DFT results

At the r²SCAN level, near-interface Ge dangling bond (back bonds: 2 Ge, 1 O) in GeO2 on Ge(001) (0.9 Å into the Ge from interface 1, total charge 0, reaction: Ge-H + HF → Ge-F + H2) (remark: one path at one site in one model; only H's modes are counted, with one too many at the saddle; not checked against measurements) shows a ΔE_ZPE‡ (forward, H) of -0.087 eV, a ZPE correction to the forward barrier (D) of -0.061 eV, a ΔZPE‡_rev (H) of 0.027 eV, a zero-point energy correction to the reverse barrier for deuterium of 0.019 eV, a reaction ZPE change, products minus reactants, with ¹H of -0.113 eV and a ZPE(final state) − ZPE(initial state), D isotope of -0.080 eV. At the r2SCAN+rVV10 level, the band of the antisymmetric Zn-F stretch of F bonded to three Zn (mixed with the skeletal bend at Zn bonded to four F and O; skeletal bend at Zn bonded to two F and two O; 12 modes per cell) on fluorinated wurtzite ZnO(10-10), with 11.9 F per nm² (1.3 nm² cell) (remark: less sure, as it couples to atoms that were held) shows a relative contribution of the named vibration to the band of 42 %. According to scalar-relativistic r2SCAN, an isolated system of one neutral potassium atom and one neutral germanium atom (lowest electronic state identified) has an energy of the second-lowest electron configuration found relative to the lowest at r = 0.9 Å of 0.33 eV, an energy of the second-lowest electron configuration found relative to the lowest at r = 1.8 Å of 0.85 eV, an energy of the second-lowest electron configuration found relative to the lowest at r = 2 Å of 0.20 eV, an energy of the second-lowest electron configuration found relative to the lowest at r = 2.2 Å of 0.44 eV and an energy of the second-lowest electron configuration found relative to the lowest at r = 2.4 Å of 0.94 eV. According to HISS, the Cl_C–V_C complex in 4H-SiC (both on k sites of C, spin moment 0 μB in charge state +3 and 1 μB in charge state +2, metastable in charge state +3) has an offset ΔQ of the potential energy curve minima for charge states +3 and +2 of 1.85 amu^½ Å and a largest atom displacement on changing charge state, +3/+2 of 0.26 Å. According to optB88-vdW//rev-vdW-DF2, dissociation of adsorbed SiFI3 into adsorbed SiFI2 and an adsorbed I atom on Si-terminated IrSi(011) (axes b < a < c) (remark: the same calculation in rev-vdW-DF2 missed its lab check; no saddle, as the path falls straight to the products; the top lies below the separated reactants or products) has a forward barrier on the proposed reaction coordinate, measured from the adsorbed reactant of -0.03 eV and a peak energy of the proposed reaction pathway with respect to the gaseous reactant of -0.94 eV. At the RPBE on r2SCAN geometries level, Al_Nb in niobium carbide (NbC) in No. 225 (remark: not checked against measurements; the ideal crystal is unstable in this method) shows a solution energy of Al relative to bulk Al and bulk Nb of 1.84 eV. At the r2SCAN+rVV10 level, the clean Al(100) surface after uptake of 25.1 H atoms/nm² (surface area of 1.27 nm² per cell) (remark: a rebuilt layer, which a real surface needn't reach; from a provisional projection) shows a bond-averaged H-Al ICOHP for added H atoms with Al coordination number 2 of -3.29 eV and a mean H-Al bond order (ICOBI) for added H bonded to 2 Al of 0.40. According to transition-state theory on ωB97M-V//r2SCAN+rVV10, the reaction O-H* + Ru(dmpd)2 → O-Ru(dmpd)* + Hdmpd (Ru(dmpd)2 = bis(2,4-dimethylpentadienyl)ruthenium) at a full inhibitor layer of acetic acid (bound by AcOH + OH* → C2H3O2* + H2O; 3.4 per nm²), less one molecule per cell, on amorphous SiO2 with 4.1×10¹⁴ OH/cm² (at a gas pressure of 10 Pa, in a 1.45 nm² simulation cell) (remark: not checked against measurements; a lower path may exist; a spectator ligand has slipped on or left its metal; an unconfirmed saddle; one patch of a glass that a learned potential made; the slab has a lower form; with estimated vibrations) has a log10 k_fwd (k_fwd in s⁻¹, adsorbed reactant) at 250 °C of -8.6. At the a mean-field microkinetic model on optB88-vdW//rev-vdW-DF2 (worse than guessing on published processes) level, thermal ALD of Mo on Mo(110) from MoO2F2, then HCOOH (doses: 10 Pa for 2 s then 100 Pa for 10 s, with 5 s purges) (remark: this model missed its lab check; saturation is unsure, as dense layers rebuild the surface; self-limited growth, with solid C favoured; not yet steady; may be a numerical spike) shows a net per-cycle Mo growth at 100 °C of 0.17 atoms/nm². At the r²SCAN level, the asymmetric 35.4° grain boundary (1 -4 1)/(-11 -4 5) (Σ27) in fcc Au (remark: not checked against measurements; sensitive to the k-points) shows a grain boundary formation energy of 0.45 J m-2. According to HSE06, nitrogen hopping between interstitial positions in C in No. 227 (path: the lowest for long-range travel, charge 0) has an E_m of 1.94 eV. According to transition-state theory on RPBE//r2SCAN+rVV10, the etch step (*Ge)2(*SiH)GeF + HF(g) + H2O(g) → (*Ge)2GeF2 + *SiH2 + H2O(g) (HF breaking the Ge-Si dimer bond, with H2O as the proton's relay) on Si0.5Ge0.5(100) (2×1) reconstruction with one H on each atom of the dimers (surface area of 1.22 nm² per cell) (remark: r2SCAN+rVV10 missed its lab check on barriers; one random arrangement of the alloy) has a log10 k (k in s⁻¹) at 25 °C, starting from the adsorbed state of -16.6, a log10 k (k in s⁻¹) at 250 °C, starting from the adsorbed state of -4.5 and a log10 k (k in s⁻¹) at 600 °C, starting from the adsorbed state of 2.0. At the optB88-vdW//rev-vdW-DF2 level, the reaction RuCl2(CO)3(g) + 4 [AlH(CH3)2]2(g) → RuAl6(s) + 2 AlCl(g) + 3 CO(g) + 4 H2(g) + 16 CH3(g) (remark: this method missed its lab check, putting depositions too far uphill) shows an E_elec(products) − E_elec(reactants) of 32.33 eV, a free energy change of the reaction at 200 °C, 1 bar of each gas of 17.50 eV, a free energy change of the reaction at 300 °C, 1 bar of each gas of 14.81 eV and a free energy change of the reaction at 400 °C, 1 bar of each gas of 12.14 eV. According to HSE06 on r2SCAN geometries, an O atom (bonded to 4 In at 2.14 to 2.26 Å) in amorphous In2O3 (pristine, quenched model 3) (remark: such values missed their lab check; a learned potential made the glass) has a ¹⁷O C_Q of -2.32 MHz. According to HSE06 + Boltzmann transport with a constant mean free path, intermetallic Pt5Ga3 in No. 65 (after r2SCAN structural relaxation, unit cell with c < a < b) (remark: the same calculation in r2SCAN missed its lab check; the lattice has imaginary phonons at 295 K in one or more functionals; so anisotropic that a polycrystal's value can lie far from the mean) has an ordinary R_H (B ∥ a, B → 0, 295 K) of -3.42 ×10⁻¹⁰ m³/C, an ordinary Hall coefficient for B ∥ b and ω_cτ ≪ 1 at 295 K (R_H < 0 for electrons) of -2.91 ×10⁻¹⁰ m³/C, an ordinary weak-field Hall coefficient at 295 K with the field along the c axis (negative for electron-like carriers) of -2.02 ×10⁻¹⁰ m³/C and an ordinary ⟨R_H⟩ (295 K, B → 0, orientation average) of -2.78 ×10⁻¹⁰ m³/C. At the PBEsol on r2SCAN+rVV10 geometries level, an isolated slab with 8 metal-atom layers built from bulk P21/c ZrO2 in the (011) orientation (adsorbate density 1 HCl/38 Å² on each face) (remark: not checked against measurements) shows a surface energy γ (mean of both faces, relative to the crystal and free HCl at 0 K) of 0.46 J m-2, a relative energy ΔE taking the bulk m-phase (P21/c) and isolated HCl at 0 K as zero of 135.8 meV per cation and an energy of adsorption on the initially bare film, per HCl (negative when energetically favoured) of -2.442 eV. According to HSE06, wurtzite AlN co-doped with Zn (16.7% of cation sites) and Ti (16.7% of cation sites) (no applied stress, one SQS realization with cell contents Al32Zn8Ti8N48) (remark: not checked against measurements) has a lattice constant a of 3.167 Å and a c-axis lattice parameter of 5.028 Å. According to CCSD(T)//ωB97X-D3(BJ), gaseous GeHMe2Cl (name: chlorodimethylgermane) (remark: not checked against measurements; the ion is at best metastable; a dipole-bound anion wouldn't show in this basis) has an EA_ad of -0.26 eV. At the HSE06 on r2SCAN geometries level, an O atom (bonded to 2 In and 1 Ga; 2.50 Å from the defect) at interstitial H (charge -1; as H on metal; nearest metals In at 1.9 Å, In at 2.2 Å, Ga at 2.6 Å, Ga at 2.6 Å and Zn at 2.8 Å) in amorphous InGaZnO4 (remark: such values missed their lab check; a learned potential made the glass; usually not the lowest form at this charge) shows a ¹⁷O C_Q of 4.78 MHz. According to PBE0-D3(BJ)//ωB97X-D3(BJ), the gas-phase dissociative electron attachment e⁻ + AsH3 → AsH2⁻ + H (remark: not checked against measurements) has a reaction threshold energy from thermochemistry at 0 K of 1.87 eV. According to r2SCAN+rVV10//rev-vdW-DF2, the reaction CH2N* → CH2* + N* on Al/Ni-terminated NiAl(110) (remark: not checked against measurements) has a Δ_rE for separately adsorbed species of 0.57 eV. At the r2SCAN+rVV10 level, Si(OEt)4 adsorbed on fluorinated α-Al2O3(0001), with 15.3 bridging F per nm² (molecular adsorbate, areal density 0.73 nm⁻²) shows a surface distortion energy of 0.01 eV, an E(adsorbate in adsorbed geometry) − E(relaxed free adsorbate) of 0.02 eV, an interaction energy of the deformed adsorbate and surface of -0.71 eV and a non-local dispersion part of the adsorption energy of -0.52 eV. At the RPBE ΔSCF on r2SCAN+rVV10 geometries level, a C atom (bonded to F, and to O and Ir of the surface) of intact adsorbed CF on Ir(111)-(2×2) with 0.25 ML of O in fcc sites (θ = 0.98 nm⁻²) (remark: its lab check passed, but had no case like this; at best metastable, as a reacted form is lower; a bond of the surface opens) shows a C 1s binding energy (referenced to the Fermi level, calibrated to one measured line) of 287.05 eV. At the r2SCAN-D4/SMD//B3LYP-D4 level, the aqueous reaction HF + C3H12O2Si3 (SMILES O[Si]1(O)C[SiH2]C[SiH2]C1) → SiF(OH)2(CH2SiH2CH2SiH2CH3) (purely implicit solvation in pure water, undissociated molecules at 1 M) (remark: checked against only a few measurements; the continuum hydrates HF too weakly) shows a reaction Gibbs energy Δ_rG at 25 °C of -115.4 kJ/mol. At the ωB97M-V/SMD//B3LYP-D4 with no outer waters level, aqueous [Sr(C2O4)(H2O)6] (square antiprismatic, singlet, ligand bound by 2 carboxyl O; ligand, in any protonation state: oxalate) shows a minimum Wiberg bond order between Sr and a carboxyl O of the ligand of 0.06, a highest Sr–O(carboxyl) Wiberg bond order of 0.07, a lowest Sr–OH2 Wiberg bond index of 0.04 and a greatest Sr–O_w Wiberg index among the water ligands of 0.05. According to PBEsol on HSE06 geometries, the Ge_Si–O_N complex in β-Si3N4 (charge 0, spin 1/2, on the N site with 3 Si at a mean 1.73 Å, about Cs symmetry, nucleus: Si with 4 N at 1.71 to 1.76 Å, 2.78 Å from the atom with the most spin, mean of 2 alike) (remark: this charge is never the stable one) has a site spin magnetisation (Voronoi-cell integration) of 0.004 electrons. At the RPBE on r2SCAN+rVV10 geometries level, one In atom on free-standing pristine monolayer 1T-PtSe2 (remark: the same calculation in r2SCAN+rVV10 missed its lab check; may not be converged) shows a binding energy at the most stable site, relative to the free atom (positive = bound) of 0.99 eV and a ΔE_TS for atom permeation, referenced to the gas-phase atom of 1.01 eV. At the TASK level, an O vacancy near the interface of m-HfO2(001) on a-SiO2 (depth 1.5 Å into m-HfO2 measured from interface 1, 3 Hf neighbours) (remark: one site in one model; shallow levels aren't counted) shows a favoured charge state with the Fermi level at the valence band edge of monoclinic HfO2 of 2 e and a lowest-formation-energy charge state for E_F at the conduction band edge of m-HfO2 of -1 e. According to r2SCAN+rVV10, the reaction P=O + H2O → P(OH)-OH of one molecule with one P=O bond in borophosphosilicate glass (Si28B6P4O75, B:P:Si = 3:2:14) (at a 1.45 Å bond chosen as representative, where the P under attack has four O neighbors at 1.45, 1.56, 1.57 and 1.61 Å and the O of the double bond is bonded to 1 P) (remark: this method missed its lab check on reaction energies; the glass is a bond-switching model) has a Gibbs free energy of reaction at 25 °C with each gas at 1 bar of 0.46 eV, a Gibbs free energy of reaction at 400 °C with each gas at 1 bar of 1.10 eV and a Gibbs free energy of reaction at 900 °C with each gas at 1 bar of 1.93 eV. According to ωB97M-V//ωB97X-D3(BJ), gaseous LaCl(NCO) (name: chloro(isocyanato)lanthanum) (remark: not checked against measurements) has an adiabatic IP of 5.72 eV. At the RPBE level, Ga_Si in MnP-type NiSi in No. 62 (remark: not checked against measurements) shows a minimum principal component of the elastic dipole tensor (positive = expansive) of 1.8 eV, a middle principal value of the elastic dipole tensor P_ij (positive = expands the crystal) of 2.7 eV and a largest principal value of the elastic dipole tensor (positive for lattice expansion) of 3.7 eV. According to rev-vdW-DF2, the Al3Ta(110) slab with one Sb atom substituted at the Ta site 4.0 Å below its Al-terminated surface (Sb shifts off the site during geometry optimization) (remark: this method missed its lab check on pure metals) has a substitutional impurity formation energy (μ_Sb set by gaseous SbH3 minus 3/2 H2, μ_Ta by bulk solid Ta) of 1.39 eV.